Computed values

[HSE06 on r2SCAN geometries] Si (space group Fd-3m, cubic), Mo on Si's site at the Lomer edge dislocation, Burgers vector 1/2⟨110⟩, line along ⟨110⟩, glide plane (001), core structure: 5/7 ring, one defect per 15.4 Å of line (remark: not checked against measurements; the crystal between the cell's cores is strongly sheared): equilibrium charge state q at the dislocation core for EF = E_VBM + Eg/2 = 0.00 e, ground-state charge of the defect in bulk material away from the dislocation, EF at the middle of the band gap = 0.00 e, charge transition level ε(0/-1) in the bulk, relative to the VBM = 1.12 eV